DFT results

formula, system, functional, remark, result
AlH(CH3)2Cl + ScCl2 → Al(CH3)2Cl + ScHCl2 reaction with all species adsorbed on Al/Sc-terminated Al3Sc(111), -, harmonic transition-state theory on optB88-vdW//rev-vdW-DF2, "the same calculation in rev-vdW-DF2 missed its lab check on barriers; the barrier may be too low, as DFT didn't follow the whole path; a lower minimum lies just before the saddle", "log10 of the forward rate constant in s⁻¹ (200 °C, per site at unit coverages) 13.0; log10 of the forward rate constant in s⁻¹ (300 °C, per site at unit coverages) 13.1; log10 of the forward rate constant in s⁻¹ (400 °C, per site at unit coverages) 13.1"
splitting of chemisorbed AlI3 into adsorbed AlI2 and an iodine adatom on Al-terminated Al3Ti(110), -, harmonic transition-state theory on RPBE//rev-vdW-DF2, it probably has a faster way to split, "log10 of the forward rate constant in s⁻¹ (200 °C) 12.2; log10 of the forward rate constant in s⁻¹ (300 °C) 12.2; log10 of the forward rate constant in s⁻¹ (400 °C) 12.2; log10 of the backward rate constant in s⁻¹ (300 °C, per site at unit coverages) 10.9; log10 of the reaction probability per collision from the gas (300 °C) 0.0"
Si, "H_i-Sb_Si pair, charge 0, atom: Si with 1 H at 1.56 Å, 3 Si at 2.33 Å and 1 Sb at 2.88 Å, 1.6 Å from the defect", r2SCAN ΔSCF, such values missed their lab check; one k-point can split like atoms by about 0.3 eV; the frozen core may make Si's shifts 10 to 20% too large; it gave Si-H's shift the wrong sign, core-level Si 2p binding-energy shift (relative to the perfect crystal) -0.14 eV
NH3 adsorbed on CoSi(100) exposing both Co and Si atoms, -, detailed balance with unit sticking on rev-vdW-DF2, this method missed its lab check on binding energies, log10 of the desorption rate constant in s⁻¹ (200 °C) 3.8; log10 of the desorption rate constant in s⁻¹ (300 °C) 5.9; log10 of the desorption rate constant in s⁻¹ (400 °C) 7.3
"SiMe3(NMe2) adsorbed on bare cubic TaN(100), distorted", molecularly adsorbed at 0.65 per nm², RPA@PBEsol//r2SCAN+rVV10, "not checked against measurements; the thin slab distorts; the surface is metastable, as it has a lower form; at best metastable, as a reacted form is lower in r2SCAN+rVV10", adsorption energy (negative if bound) -1.07 eV
step IrH* + H* ⟶ H2* + Ir* on the Ir(111) slab, -, harmonic transition-state theory on optB88-vdW//rev-vdW-DF2, "the same calculation in rev-vdW-DF2 missed its lab check on barriers; probably too high; no saddle, and the path may rise further", "log10 of the forward rate constant in s⁻¹ (200 °C, per site at unit coverages) 5.6; log10 of the forward rate constant in s⁻¹ (300 °C, per site at unit coverages) 7.4; log10 of the forward rate constant in s⁻¹ (400 °C, per site at unit coverages) 8.7; log10 of the backward rate constant in s⁻¹ (300 °C, per site at unit coverages) 12.4"
InGaZnO4 (amorphous), "O atom (of a hydroxyl; neighbours Ga at 2.02 Å (which has 5 O), In at 2.28 Å (6 O), In at 2.33 Å (5 O); H at 0.983 Å; 0.98 Å from the defect) at interstitial H (charge +1; as a hydroxyl; nearest metals In at 2.5 Å, In at 2.7 Å, In at 2.7 Å, Ga at 2.7 Å and Ga at 2.8 Å), broadening width 1 eV, energies corrected to reproduce the experimental peak in ZnO", LAK with a full core hole on r2SCAN geometries, such values missed their lab check; a learned potential made the glass, onset of the O K-edge absorption (where the cross-section reaches 0.25 Mb) 533.49 eV; centroid of the O K-edge absorption (over 528 to 548 eV) 539.40 eV; peak energy of the O K-edge absorption (1st of 4 peaks) 535.0 eV; peak energy of the O K-edge absorption (2nd of 4 peaks) 536.8 eV; peak energy of the O K-edge absorption (3rd of 4 peaks) 538.8 eV; peak energy of the O K-edge absorption (4th of 4 peaks) 543.8 eV
gas-phase ion-pair formation e⁻ + ZrF4(SMe2) → ZrF4⁻ + Me2S⁺ + e⁻, -, B2GP-PLYP-D3(BJ)//ωB97X-D3(BJ), not checked against measurements, thermochemical threshold energy at 0 K 8.77 eV